Relaxed structures from a DFT study of Y in place of Zn at the 180° domain wall on (21-30) in wurtzite ZnO

They can include metastable forms and reference structures, such as a clean host or a free molecule. Learned potentials proposed many of the starting structures, and made any amorphous part.

The defect with the wall at one place (O108YZn107, charge +1), relaxed in r2SCAN+rVV10:
216
Lattice="10.3901 0 0 0 8.5351 0 -0.0003 3.0373 28.6637" pbc="T T T"
O 2.836 0.24 0.39
O 8.03 0.245 0.404
Zn 4.864 0.254 0.414
Zn 10.056 0.255 0.433
Zn 2.27 2.047 0.769
O 0.243 2.064 0.761
O 5.431 2.064 0.756
Zn 7.458 2.051 0.776
O 2.834 5.736 1.463
Zn 4.859 5.74 1.486
O 8.029 5.739 1.471
Zn 10.053 5.742 1.495
O 0.264 7.561 1.808
Zn 2.236 7.557 1.794
O 5.454 7.562 1.799
Zn 7.425 7.558 1.801
O 2.858 2.684 2.506
Zn 4.828 2.684 2.507
O 8.053 2.686 2.51
Zn 10.023 2.685 2.51
O 0.263 4.506 2.862
Zn 2.233 4.511 2.854
O 5.456 4.507 2.859
Zn 7.426 4.512 2.858
O 2.857 8.174 3.555
Zn 4.825 8.177 3.565
O 8.051 8.175 3.558
Zn 10.02 8.177 3.57
O 0.26 1.466 3.914
Zn 2.23 1.462 3.916
O 5.455 1.466 3.913
Zn 7.425 1.464 3.918
O 2.858 5.121 4.613
Zn 4.826 5.121 4.62
O 8.053 5.122 4.615
Zn 10.022 5.121 4.621
O 0.262 6.948 4.959
O 5.455 6.949 4.96
Zn 2.233 6.95 4.958
Zn 7.426 6.95 4.959
O 2.858 2.073 5.674
Zn 4.829 2.072 5.674
O 8.053 2.074 5.674
Zn 10.025 2.073 5.674
O 0.261 3.9 6.018
Zn 2.229 3.901 6.012
O 5.455 3.901 6.019
Zn 7.424 3.901 6.012
O 2.857 7.558 6.72
Zn 4.826 7.561 6.715
O 8.052 7.559 6.718
Zn 10.022 7.561 6.711
O 0.259 0.848 7.076
Zn 2.228 0.846 7.069
O 5.454 0.849 7.078
Zn 7.423 0.847 7.067
O 2.859 4.515 7.774
Zn 4.829 4.511 7.776
O 8.053 4.516 7.773
Zn 10.024 4.511 7.773
O 0.262 6.337 8.116
Zn 2.231 6.338 8.125
O 5.453 6.338 8.125
Zn 7.422 6.339 8.119
O 2.858 1.458 8.836
Zn 4.83 1.464 8.837
O 8.053 1.461 8.833
Zn 10.025 1.464 8.834
Zn 2.265 3.281 9.145
Zn 7.453 3.282 9.142
O 0.242 3.283 9.158
O 5.429 3.285 9.168
Zn 10.054 6.98 9.843
O 2.836 6.957 9.878
Zn 4.863 6.975 9.861
O 8.029 6.965 9.867
O 0.242 8.78 10.235
Zn 2.268 8.767 10.222
O 5.43 8.781 10.243
Zn 7.456 8.772 10.216
Zn 0.27 3.904 11.005
O 2.3 3.891 11.022
Zn 5.465 3.906 11.018
O 7.492 3.894 11.016
Zn 2.875 5.697 11.371
O 4.9 5.717 11.379
Zn 8.063 5.702 11.355
O 10.093 5.714 11.351
Zn 0.28 9.392 12.087
O 2.307 9.386 12.097
Zn 5.476 9.396 12.095
O 7.502 9.39 12.089
Zn 2.914 2.671 12.399
O 4.886 2.684 12.432
Zn 8.105 2.674 12.391
O 10.078 2.678 12.411
Zn 0.337 6.344 13.059
O 2.304 6.338 13.135
Zn 5.52 6.342 13.104
O 7.489 6.34 13.113
Zn 8.119 8.161 13.45
Zn 2.931 8.165 13.465
O 4.9 8.163 13.495
O 10.092 8.151 13.478
Zn 0.344 3.29 14.144
O 2.311 3.29 14.19
Zn 5.541 3.297 14.17
O 7.509 3.294 14.18
Zn 2.947 5.113 14.517
O 4.913 5.122 14.54
Zn 8.139 5.12 14.49
O 10.109 5.122 14.482
Zn 0.359 8.754 15.208
Zn 5.553 8.778 15.23
O 7.522 8.767 15.235
O 2.324 8.771 15.254
O 10.116 2.043 15.547
Zn 8.143 2.059 15.55
Zn 2.959 2.065 15.566
O 4.926 2.073 15.592
Zn 0.386 5.758 16.176
O 2.349 5.722 16.315
Zn 5.56 5.752 16.264
O 7.529 5.755 16.263
Zn 2.966 7.562 16.645
Zn 8.173 7.569 16.629
O 4.933 7.566 16.658
O 10.152 7.557 16.677
Zn 0.4 2.648 17.251
Zn 5.563 2.662 17.338
O 7.534 2.656 17.335
O 2.363 2.697 17.357
O 10.094 4.474 17.526
Zn 8.098 4.488 17.604
Zn 3.066 4.505 17.674
O 5.026 4.522 17.723
O 2.358 8.161 18.431
Zn 5.579 8.186 18.392
O 7.551 8.194 18.39
Zn 0.393 8.277 18.386
Zn 2.977 10.004 18.764
O 4.942 10.002 18.769
Zn 8.184 10.018 18.756
O 10.163 10.091 18.769
Y 0.276 5.131 19.466
O 2.437 5.12 19.467
Zn 5.689 5.122 19.471
O 7.736 5.119 19.468
O 5.031 6.941 19.824
Zn 3.071 6.976 19.829
Zn 8.102 7.044 19.848
O 10.101 7.149 19.864
O 2.362 10.618 20.531
Zn 5.573 10.582 20.532
O 7.545 10.566 20.527
Zn 0.396 10.537 20.585
Zn 3.067 3.885 20.903
O 5.027 3.913 20.869
Zn 8.101 3.841 20.959
O 10.097 3.8 21.023
O 2.361 7.547 21.567
Zn 5.564 7.563 21.626
O 7.535 7.557 21.623
Zn 0.397 7.607 21.673
O 4.937 9.391 21.944
Zn 2.972 9.387 21.959
Zn 8.158 9.385 21.984
O 10.128 9.396 22.002
O 2.351 4.498 22.62
Zn 5.56 4.514 22.682
O 7.529 4.508 22.678
Zn 0.388 4.477 22.762
Zn 2.961 6.333 23.013
O 4.927 6.337 23.001
Zn 8.167 6.332 23.03
O 10.144 6.319 22.99
O 2.328 9.989 23.701
Zn 5.546 9.995 23.729
O 7.517 9.996 23.719
Zn 0.359 9.999 23.777
Zn 2.955 3.281 24.068
O 4.919 3.289 24.053
Zn 8.142 3.281 24.099
O 10.11 3.279 24.118
O 2.312 6.937 24.747
Zn 0.345 6.941 24.788
Zn 5.546 6.947 24.779
O 7.516 6.939 24.763
Zn 2.944 8.761 25.124
O 4.911 8.77 25.111
Zn 8.132 8.766 25.136
O 10.101 8.758 25.13
O 2.306 3.899 25.803
Zn 5.521 3.898 25.841
O 7.491 3.901 25.828
Zn 0.338 3.9 25.889
Zn 2.929 5.724 26.185
O 4.897 5.726 26.162
Zn 8.119 5.722 26.198
O 10.09 5.725 26.173
Zn 0.318 9.382 26.913
O 2.291 9.375 26.863
Zn 5.512 9.386 26.898
O 7.484 9.378 26.875
Zn 2.884 11.197 27.201
O 4.907 11.206 27.206
Zn 8.074 11.199 27.218
O 10.102 11.198 27.231
O 2.304 6.34 27.912
O 7.497 6.345 27.922
Zn 0.276 6.362 27.933
Zn 5.469 6.36 27.923
Zn 2.871 8.151 28.276
O 4.898 8.166 28.275
Zn 8.064 8.153 28.285
O 10.093 8.165 28.287

The defect with the wall at one place (O108YZn107, charge +1), relaxed in r2SCAN+rVV10:
216
Lattice="10.3901 0 0 0 8.5351 0 -0.0003 3.0373 28.6637" pbc="T T T"
O 2.892 0.242 0.383
O 8.085 0.239 0.389
Zn 4.92 0.254 0.384
Zn 10.115 0.252 0.371
Zn 2.321 2.049 0.722
Zn 7.51 2.045 0.738
O 0.292 2.062 0.718
O 5.484 2.065 0.746
O 2.883 5.738 1.455
Zn 4.909 5.743 1.462
O 8.078 5.734 1.464
Zn 10.105 5.74 1.453
O 0.307 7.561 1.778
Zn 2.279 7.557 1.758
O 5.499 7.566 1.798
Zn 7.471 7.554 1.765
Zn 10.048 2.691 2.426
O 2.896 2.688 2.48
Zn 4.865 2.689 2.47
O 8.08 2.685 2.502
O 0.293 4.498 2.845
Zn 2.266 4.508 2.816
Zn 7.454 4.513 2.831
O 5.485 4.511 2.861
O 2.876 8.177 3.547
Zn 4.844 8.18 3.537
Zn 10.041 8.173 3.51
O 8.074 8.173 3.557
O 0.276 1.469 3.849
Zn 2.246 1.468 3.857
O 5.472 1.47 3.907
Zn 7.438 1.461 3.884
O 2.863 5.114 4.602
Zn 4.832 5.126 4.596
O 8.061 5.119 4.621
Zn 10.026 5.101 4.574
O 0.269 6.926 4.913
Zn 2.242 6.942 4.916
Zn 7.425 6.948 4.932
O 5.458 6.955 4.958
Zn 9.999 2.105 5.542
O 2.856 2.103 5.63
Zn 4.825 2.099 5.631
O 8.036 2.07 5.682
O 0.233 3.904 6.043
Zn 2.212 3.916 5.996
O 5.452 3.914 6.025
Zn 7.419 3.91 6.011
Zn 9.986 7.53 6.617
O 2.851 7.539 6.702
Zn 4.822 7.544 6.705
O 8.023 7.579 6.724
O 0.292 0.822 6.893
Zn 2.287 0.836 6.972
Zn 7.319 0.853 7.04
O 5.36 0.869 7.09
O 2.834 4.541 7.757
Zn 4.806 4.533 7.759
O 8.028 4.508 7.797
Zn 9.992 4.624 7.752
O 5.443 6.349 8.136
O 0.222 6.438 8.136
Zn 2.202 6.365 8.123
Zn 7.409 6.352 8.13
O 2.652 1.467 8.834
Zn 4.697 1.47 8.837
O 7.948 1.467 8.835
Y 10.108 1.479 8.833
O 5.354 3.289 9.19
Zn 7.314 3.324 9.196
Zn 2.283 3.39 9.215
O 0.284 3.496 9.23
O 2.84 6.914 9.894
Zn 4.812 6.929 9.899
O 8.024 6.966 9.897
Zn 9.99 6.884 9.952
O 5.358 8.795 10.236
Zn 2.285 8.724 10.325
Zn 7.319 8.766 10.271
O 0.289 8.683 10.39
O 8.024 3.895 10.934
O 2.851 3.904 10.99
Zn 4.821 3.91 10.992
Zn 9.988 3.954 11.04
Zn 2.228 5.732 11.35
O 5.448 5.738 11.311
Zn 7.413 5.735 11.325
O 0.257 5.743 11.369
O 2.857 9.391 12.045
Zn 4.826 9.397 12.049
O 8.034 9.381 11.987
Zn 9.998 9.359 12.129
O 0.241 2.666 12.356
Zn 2.218 2.679 12.397
O 5.459 2.685 12.368
Zn 7.424 2.68 12.38
O 2.869 6.343 13.085
Zn 4.839 6.342 13.096
O 8.057 6.336 13.068
Zn 10.026 6.346 13.144
O 5.466 8.171 13.42
Zn 7.43 8.164 13.435
O 0.275 8.161 13.484
Zn 2.243 8.164 13.465
O 2.869 3.287 14.129
Zn 4.839 3.294 14.145
O 8.073 3.284 14.114
Zn 10.041 3.288 14.155
O 0.284 5.105 14.497
Zn 2.253 5.113 14.503
O 5.474 5.117 14.478
Zn 7.441 5.108 14.49
O 2.894 8.783 15.195
Zn 4.864 8.78 15.208
O 8.079 8.781 15.17
Zn 10.048 8.782 15.255
O 0.295 2.072 15.54
O 5.488 2.073 15.529
Zn 2.266 2.07 15.565
Zn 7.456 2.071 15.552
O 2.901 5.726 16.242
O 8.094 5.722 16.23
Zn 4.874 5.733 16.265
Zn 10.067 5.729 16.28
O 0.284 7.545 16.598
Zn 2.311 7.546 16.585
Zn 7.501 7.544 16.568
O 5.478 7.553 16.573
O 2.888 2.692 17.289
Zn 4.916 2.707 17.29
O 8.081 2.688 17.279
Zn 10.11 2.709 17.3
O 5.487 4.513 17.642
Zn 7.515 4.498 17.643
O 0.293 4.512 17.654
Zn 2.321 4.501 17.652
O 2.355 8.165 18.435
Zn 5.522 8.174 18.444
O 7.549 8.159 18.421
Zn 0.33 8.175 18.463
Zn 2.928 9.971 18.806
O 4.954 9.984 18.787
Zn 8.116 9.967 18.8
O 10.143 9.984 18.792
Zn 0.332 5.126 19.526
O 2.356 5.124 19.501
Zn 5.527 5.124 19.517
O 7.551 5.12 19.493
Zn 2.96 6.943 19.832
O 4.932 6.947 19.83
Zn 8.149 6.942 19.825
O 10.121 6.945 19.839
Zn 0.362 10.605 20.54
O 2.332 10.606 20.541
Zn 5.558 10.604 20.538
O 7.527 10.604 20.537
Zn 2.96 3.897 20.889
O 4.93 3.892 20.889
Zn 8.153 3.896 20.885
O 10.123 3.891 20.893
Zn 0.365 7.562 21.6
O 2.334 7.56 21.589
Zn 5.56 7.561 21.596
O 7.528 7.559 21.585
Zn 2.961 9.383 21.949
O 4.931 9.386 21.944
Zn 8.155 9.382 21.947
O 10.125 9.385 21.944
O 2.332 4.507 22.646
O 7.527 4.506 22.644
Zn 0.364 4.506 22.651
Zn 5.559 4.506 22.65
Zn 2.959 6.335 22.989
O 4.93 6.334 22.99
Zn 8.152 6.335 22.989
O 10.123 6.332 22.99
Zn 0.36 9.993 23.704
O 2.332 9.994 23.705
Zn 5.556 9.992 23.704
O 7.527 9.993 23.704
Zn 2.961 3.286 24.043
O 4.93 3.286 24.05
Zn 8.156 3.286 24.043
O 10.124 3.285 24.048
Zn 0.363 6.946 24.742
O 2.333 6.944 24.749
Zn 5.559 6.946 24.746
O 7.528 6.943 24.751
Zn 2.962 8.767 25.098
O 4.931 8.769 25.109
Zn 8.157 8.766 25.099
O 10.126 8.768 25.107
Zn 0.361 3.896 25.804
O 2.332 3.901 25.804
Zn 5.556 3.896 25.807
O 7.526 3.9 25.804
Zn 2.962 5.724 26.15
O 10.123 5.721 26.147
O 4.932 5.723 26.156
Zn 8.153 5.723 26.156
Zn 0.359 9.384 26.865
O 2.331 9.381 26.863
Zn 5.555 9.384 26.868
O 7.526 9.378 26.866
Zn 2.932 11.202 27.172
O 4.955 11.205 27.198
Zn 8.12 11.201 27.175
O 10.143 11.203 27.188
O 2.356 6.35 27.897
O 7.549 6.342 27.908
Zn 0.331 6.365 27.874
Zn 5.522 6.36 27.891
Zn 2.928 8.157 28.247
O 4.955 8.166 28.273
Zn 8.116 8.152 28.252
O 10.143 8.165 28.266

The defect with the wall at one place (O108YZn107, charge +1), relaxed in r2SCAN+rVV10:
216
Lattice="10.3901 0 0 0 8.5351 0 -0.0003 3.0373 28.6637" pbc="T T T"
O 2.863 0.244 0.388
O 8.058 0.245 0.39
Zn 4.89 0.252 0.395
Zn 10.085 0.253 0.395
O 0.268 2.06 0.748
O 5.46 2.061 0.749
Zn 2.294 2.051 0.753
Zn 7.487 2.05 0.754
O 2.864 5.739 1.458
Zn 4.888 5.739 1.467
O 8.058 5.739 1.459
Zn 10.083 5.74 1.464
O 0.29 7.561 1.788
Zn 2.262 7.558 1.776
O 5.483 7.562 1.79
Zn 7.455 7.558 1.777
O 2.886 2.685 2.499
Zn 4.855 2.683 2.488
O 8.08 2.685 2.5
Zn 10.05 2.683 2.484
O 0.29 4.505 2.842
Zn 2.26 4.511 2.835
O 5.483 4.506 2.849
Zn 7.453 4.511 2.833
O 2.884 8.173 3.548
Zn 4.852 8.175 3.544
O 8.078 8.173 3.548
Zn 10.047 8.174 3.54
O 0.287 1.461 3.896
Zn 2.256 1.461 3.895
O 5.481 1.464 3.904
Zn 7.45 1.461 3.894
O 2.884 5.122 4.604
Zn 4.851 5.122 4.597
O 8.078 5.124 4.601
Zn 10.046 5.124 4.585
O 0.286 6.948 4.947
Zn 2.258 6.949 4.94
Zn 7.451 6.95 4.939
O 5.48 6.949 4.953
Zn 10.049 2.068 5.642
O 2.883 2.071 5.664
Zn 4.853 2.07 5.653
O 8.077 2.072 5.663
O 0.287 3.896 5.984
Zn 2.255 3.899 5.989
O 5.477 3.899 6.007
Zn 7.444 3.898 5.98
O 2.88 7.556 6.714
Zn 4.849 7.561 6.698
O 8.075 7.557 6.712
Zn 10.045 7.558 6.69
Zn 2.247 0.845 7.047
Zn 7.448 0.846 7.047
O 0.279 0.846 7.058
O 5.48 0.848 7.069
Zn 10.04 4.511 7.718
O 2.883 4.515 7.761
Zn 4.851 4.514 7.751
O 8.072 4.515 7.752
O 0.281 6.326 8.106
Zn 2.251 6.335 8.106
O 5.475 6.339 8.122
Zn 7.443 6.335 8.102
O 2.885 1.457 8.822
Zn 4.856 1.463 8.816
O 8.071 1.462 8.83
Zn 10.043 1.465 8.804
O 0.276 3.286 9.106
Zn 2.302 3.279 9.125
Zn 7.462 3.285 9.109
O 5.441 3.288 9.159
Zn 4.872 6.969 9.848
Zn 10.073 6.961 9.827
O 2.846 6.943 9.874
O 8.057 6.955 9.861
O 0.28 8.76 10.185
Zn 2.31 8.763 10.198
O 5.439 8.778 10.235
Zn 7.463 8.758 10.191
Zn 0.287 3.957 10.906
O 2.317 3.884 11.024
Zn 5.482 3.93 10.995
O 7.508 3.927 10.984
Zn 2.884 5.7 11.377
O 4.91 5.728 11.386
Zn 8.084 5.723 11.37
O 10.126 5.738 11.403
Zn 0.303 9.363 12.009
O 2.333 9.401 12.083
Zn 5.489 9.377 12.09
O 7.514 9.365 12.075
O 10.048 2.654 12.238
Zn 8.052 2.657 12.313
Zn 3.014 2.667 12.371
O 4.978 2.696 12.441
O 2.319 6.331 13.148
Zn 5.536 6.36 13.106
O 7.508 6.367 13.116
Zn 0.355 6.453 13.1
Zn 2.934 8.177 13.475
O 4.901 8.172 13.498
Zn 8.14 8.189 13.482
O 10.12 8.259 13.504
Y 0.246 3.31 14.18
O 2.405 3.291 14.182
Zn 5.654 3.297 14.189
O 7.698 3.292 14.186
Zn 3.039 5.144 14.547
O 4.999 5.116 14.545
Zn 8.07 5.212 14.57
O 10.07 5.323 14.585
Zn 0.371 8.715 15.314
O 7.516 8.741 15.257
O 2.335 8.789 15.252
Zn 5.545 8.756 15.259
Zn 3.037 2.057 15.619
O 4.999 2.087 15.59
Zn 8.074 2.018 15.678
O 10.073 1.981 15.741
O 2.338 5.719 16.287
Zn 5.542 5.734 16.345
O 7.512 5.729 16.346
Zn 0.374 5.779 16.392
Zn 2.95 7.559 16.678
O 4.916 7.562 16.668
Zn 8.137 7.557 16.706
O 10.107 7.569 16.726
O 2.335 2.67 17.344
Zn 5.542 2.687 17.403
O 7.512 2.681 17.403
Zn 0.371 2.652 17.482
Zn 2.945 4.505 17.732
O 4.911 4.51 17.724
O 10.128 4.493 17.712
Zn 8.151 4.505 17.751
O 2.317 8.163 18.422
Zn 5.535 8.167 18.448
O 7.505 8.17 18.442
Zn 0.35 8.172 18.495
Zn 2.944 9.99 18.796
O 4.91 9.996 18.779
Zn 8.131 9.99 18.826
O 10.101 9.986 18.841
Zn 0.339 5.113 19.509
O 2.308 5.114 19.47
Zn 5.54 5.118 19.5
O 7.511 5.116 19.486
Zn 2.938 6.941 19.849
O 4.907 6.944 19.833
Zn 8.127 6.944 19.861
O 10.098 6.932 19.851
O 2.311 10.604 20.535
Zn 0.343 10.605 20.605
Zn 5.526 10.604 20.56
O 7.496 10.606 20.559
Zn 2.935 3.9 20.898
O 4.903 3.898 20.885
Zn 8.125 3.897 20.912
O 10.096 3.897 20.895
Zn 0.332 7.55 21.622
O 2.303 7.554 21.588
Zn 5.526 7.555 21.609
O 7.496 7.556 21.601
O 4.898 9.381 21.947
Zn 2.929 9.38 21.959
Zn 8.121 9.38 21.972
O 10.092 9.373 21.969
O 2.301 4.508 22.641
Zn 0.331 4.508 22.668
Zn 5.524 4.507 22.659
O 7.494 4.509 22.652
Zn 2.927 6.334 23.009
O 4.897 6.333 22.998
Zn 8.121 6.334 23.017
O 10.091 6.33 23.009
Zn 0.329 9.99 23.735
O 2.3 9.992 23.705
Zn 5.521 9.992 23.719
O 7.492 9.993 23.716
O 4.896 3.286 24.049
Zn 2.928 3.286 24.053
Zn 8.122 3.285 24.06
O 10.092 3.284 24.053
Zn 0.33 6.944 24.771
O 2.299 6.943 24.756
Zn 5.523 6.945 24.764
O 7.492 6.943 24.763
Zn 2.929 8.767 25.114
O 4.896 8.768 25.111
Zn 8.122 8.767 25.12
O 10.091 8.765 25.12
Zn 0.326 3.895 25.822
O 2.296 3.9 25.804
Zn 5.52 3.895 25.818
O 7.491 3.9 25.809
Zn 2.926 5.722 26.171
O 4.895 5.72 26.16
Zn 8.12 5.721 26.175
O 10.089 5.719 26.164
Zn 0.326 9.385 26.887
O 2.297 9.381 26.868
Zn 5.518 9.385 26.881
O 7.49 9.382 26.872
Zn 2.893 11.204 27.188
O 4.916 11.205 27.198
Zn 8.086 11.204 27.191
O 10.111 11.204 27.199
O 2.321 6.345 27.91
O 7.513 6.345 27.913
Zn 0.293 6.355 27.907
Zn 5.487 6.355 27.906
Zn 2.891 8.154 28.261
O 4.918 8.162 28.269
Zn 8.084 8.154 28.263
O 10.111 8.161 28.269

The defect with the wall at one place (O108YZn107, charge +1), relaxed in r2SCAN+rVV10:
216
Lattice="10.3901 0 0 0 8.5351 0 -0.0003 3.0373 28.6637" pbc="T T T"
O 2.863 0.244 0.389
O 8.059 0.245 0.389
Zn 4.89 0.252 0.395
Zn 10.086 0.252 0.396
O 0.268 2.06 0.746
O 5.46 2.061 0.747
Zn 2.295 2.051 0.752
Zn 7.488 2.051 0.752
O 2.865 5.738 1.461
Zn 4.89 5.739 1.468
O 8.06 5.739 1.459
Zn 10.085 5.739 1.466
O 0.291 7.56 1.789
Zn 2.263 7.558 1.779
O 5.484 7.562 1.791
Zn 7.457 7.558 1.777
O 2.887 2.687 2.498
Zn 4.856 2.686 2.485
O 8.082 2.688 2.496
Zn 10.052 2.685 2.482
O 0.292 4.506 2.845
Zn 2.263 4.513 2.841
Zn 7.455 4.513 2.835
O 5.485 4.508 2.853
Zn 4.854 8.174 3.546
O 8.081 8.174 3.548
Zn 10.05 8.172 3.543
O 2.885 8.171 3.552
O 0.289 1.461 3.892
Zn 2.258 1.462 3.893
O 5.483 1.464 3.9
Zn 7.452 1.462 3.889
O 2.886 5.122 4.612
Zn 4.854 5.125 4.601
O 8.081 5.126 4.603
Zn 10.049 5.125 4.59
Zn 2.261 6.951 4.947
Zn 7.454 6.953 4.94
O 0.289 6.949 4.953
O 5.482 6.951 4.957
Zn 4.856 2.073 5.647
Zn 10.05 2.069 5.637
O 2.886 2.072 5.659
O 8.079 2.076 5.655
O 0.291 3.894 5.989
Zn 2.261 3.898 6.001
O 5.479 3.901 6.012
Zn 7.448 3.902 5.986
O 2.883 7.558 6.724
Zn 4.854 7.561 6.705
O 8.079 7.562 6.713
Zn 10.051 7.557 6.701
Zn 2.252 0.852 7.045
Zn 7.451 0.853 7.04
O 0.284 0.851 7.053
O 5.483 0.854 7.064
Zn 4.842 4.519 7.749
Zn 10.047 4.512 7.718
O 2.876 4.506 7.777
O 8.078 4.515 7.755
O 0.281 6.328 8.117
Zn 2.249 6.331 8.105
O 5.475 6.34 8.127
Zn 7.443 6.336 8.093
O 2.88 1.467 8.819
Zn 4.849 1.467 8.805
O 8.078 1.472 8.818
Zn 10.05 1.462 8.797
O 0.289 3.292 9.139
Zn 7.429 3.292 9.126
Zn 2.262 3.289 9.182
O 5.466 3.294 9.17
O 2.87 6.927 9.894
Zn 10.051 6.937 9.864
Zn 4.842 6.955 9.871
O 8.08 6.954 9.868
O 0.283 8.751 10.172
Zn 2.31 8.761 10.181
O 5.438 8.779 10.215
Zn 7.462 8.768 10.167
Zn 10.015 3.974 10.803
O 2.881 3.892 10.948
Zn 4.913 3.944 10.903
O 8.005 3.945 10.892
O 0.252 5.734 11.317
Zn 2.294 5.7 11.279
O 5.439 5.757 11.299
Zn 7.459 5.76 11.256
Zn 0.301 9.366 11.992
O 2.334 9.386 12.072
Zn 5.487 9.375 12.068
O 7.513 9.365 12.055
O 10.067 2.638 12.261
Zn 7.996 2.655 12.333
Zn 3.012 2.622 12.424
O 5.028 2.692 12.445
Zn 5.497 6.37 13.149
O 7.526 6.375 13.125
Zn 0.313 6.459 13.132
O 2.331 6.325 13.159
Zn 2.924 8.16 13.467
O 4.894 8.183 13.491
Zn 8.136 8.19 13.466
O 10.117 8.267 13.499
Y 0.239 3.309 14.181
O 2.402 3.282 14.186
Zn 5.653 3.298 14.19
O 7.697 3.294 14.188
Zn 3.029 5.14 14.542
O 4.989 5.111 14.552
Zn 8.062 5.217 14.563
O 10.061 5.322 14.589
O 7.513 8.744 15.247
O 2.332 8.787 15.246
Zn 0.369 8.718 15.311
Zn 5.543 8.763 15.254
Zn 3.035 2.049 15.63
O 4.996 2.09 15.594
Zn 8.073 2.014 15.681
O 10.069 1.978 15.745
O 2.335 5.714 16.288
O 7.508 5.728 16.345
Zn 5.539 5.736 16.352
Zn 0.373 5.78 16.396
Zn 2.947 7.556 16.672
O 4.913 7.564 16.661
Zn 8.132 7.558 16.696
O 10.104 7.569 16.72
O 2.331 2.668 17.347
Zn 5.54 2.687 17.405
O 7.509 2.681 17.402
Zn 0.367 2.651 17.483
Zn 2.942 4.504 17.733
O 4.908 4.509 17.726
Zn 8.148 4.505 17.749
O 10.126 4.492 17.712
O 2.315 8.161 18.416
Zn 5.533 8.167 18.443
O 7.503 8.169 18.434
Zn 0.347 8.172 18.49
Zn 2.941 9.987 18.797
O 4.907 9.994 18.779
Zn 8.128 9.989 18.824
O 10.098 9.984 18.841
Zn 0.336 5.112 19.509
O 2.305 5.113 19.47
Zn 5.538 5.118 19.501
O 7.509 5.116 19.484
Zn 2.936 6.94 19.845
O 4.905 6.944 19.829
O 10.096 6.932 19.847
Zn 8.124 6.945 19.855
O 2.309 10.603 20.535
Zn 0.34 10.604 20.605
Zn 5.524 10.603 20.56
O 7.494 10.604 20.557
Zn 2.933 3.898 20.897
O 4.901 3.897 20.884
Zn 8.123 3.896 20.91
O 10.094 3.896 20.894
Zn 0.331 7.549 21.619
O 2.301 7.554 21.585
Zn 5.524 7.554 21.605
O 7.494 7.555 21.596
O 4.897 9.38 21.946
Zn 2.928 9.379 21.959
Zn 8.119 9.379 21.971
O 10.09 9.371 21.968
O 2.299 4.507 22.64
Zn 0.329 4.507 22.666
Zn 5.523 4.506 22.658
O 7.493 4.508 22.651
Zn 2.926 6.334 23.006
O 4.895 6.333 22.995
Zn 8.119 6.334 23.013
O 10.09 6.33 23.006
Zn 0.328 9.989 23.734
O 2.299 9.991 23.705
Zn 5.52 9.991 23.718
O 7.491 9.992 23.714
O 4.895 3.285 24.048
Zn 2.927 3.285 24.053
Zn 8.121 3.285 24.059
O 10.091 3.284 24.052
Zn 0.329 6.944 24.769
O 2.299 6.942 24.754
Zn 5.522 6.944 24.761
O 7.492 6.943 24.759
Zn 2.928 8.766 25.114
O 4.896 8.768 25.11
Zn 8.121 8.766 25.119
O 10.09 8.765 25.12
Zn 0.325 3.894 25.821
O 2.296 3.899 25.803
Zn 5.52 3.894 25.817
O 7.49 3.9 25.808
Zn 2.925 5.721 26.169
O 4.894 5.72 26.158
Zn 8.119 5.721 26.172
O 10.089 5.718 26.162
Zn 0.326 9.384 26.887
O 2.297 9.38 26.868
Zn 5.518 9.384 26.881
O 7.49 9.382 26.872
Zn 2.892 11.204 27.189
O 4.916 11.204 27.198
Zn 8.086 11.204 27.191
O 10.111 11.203 27.199
O 2.321 6.345 27.908
O 7.513 6.346 27.91
Zn 0.293 6.355 27.905
Zn 5.486 6.355 27.903
Zn 2.891 8.154 28.264
O 4.918 8.162 28.27
Zn 8.085 8.154 28.263
O 10.112 8.16 28.27
